DFT results

## delta-Pd2Al3 (space group P-3m1), Fe substituting for Al (11-fold site), 1 in 18
MACE-MPA-0 (machine-learned potential) results
energy of substitution: 1.79 eV

## tungsten digermanide (WGe2) (space group I4/mmm, no. 139), Ru_W defect, 1 out of 9
BLYP results
remark: doubtful: it includes the strain energy of another functional's geometry
energy of substitution: -0.19 eV